compound  space group  system  method  (001) out-of-plane strain [%]
IrLaSi3  I4mm, tetragonal  (001) in-plane biaxial strain of -1%  GGA-PBEsol  0.780
Ga3Ta  I4/mmm, tetragonal  (001) in-plane biaxial strain of +1.2%  GGA-PBEsol  -0.600